Formula & Case & Functional & Remark & Result \\
\hline
two-Si-coordinated N dangling bond with extra F near the interface of Si$_3$N$_4$ and the polar faces of Al$_{0.25}$Ga$_{0.75}$N & Al$_{0.25}$Ga$_{0.75}$N(0001) metal face/a-Si$_3$N$_4$ interface 1, 3.3 Å into the Si$_3$N$_4$ & TASK & one site in one model; one charge is only metastable; the glass itself may hold the carrier; a lower structure may be missing; the passivant doesn't stay bonded at the defect; the defect moves or rebonds away from this site; a nearby site is lower; a lower state of another sort isn't counted; the same calculation in HSE06 missed its lab check & transition level above valence band of Al0.25Ga0.75N (0/-1) 0.65 eV \\
an N vacancy near the interface of SiO2 on the polar faces of Al0.25Ga0.75N & 5.9 Å into the Al0.25Ga0.75N from interface 2, the N face, (000-1), of Al0.25Ga0.75N against SiO2, at a site bonded to 2 Al + 2 Ga & HSE06 & one site in one model; not converged with the cell's size; an unsure charge correction; this method missed its lab check & transition level above valence band of Al0.25Ga0.75N (+3/+1) 1.09 eV; transition level below conduction band of Al0.25Ga0.75N (+3/+1) 2.63 eV; transition level above valence band of amorphous SiO2 (+3/+1) 2.05 eV; transition level below conduction band of amorphous SiO2 (+3/+1) 5.42 eV \\
oxygen vacancy near the Al$_2$O$_3$/Al$_{0.25}$Ga$_{0.75}$N(0001) interface & amorphous Al$_2$O$_3$ side of interface 1, 0.8 Å in, Al$_{0.25}$Ga$_{0.75}$N Ga face (0001), bonded to 2 Al + 1 Ga & TASK & one site in one model; a lower structure may be missing; the same calculation in HSE06 missed its lab check & transition level above valence band of Al0.25Ga0.75N (+2/0) 1.70 eV \\